Compound, Symmetry, Functional, Volume [Å³/atom]
Fe8Al3, R-3m, r2SCAN+rVV10, 12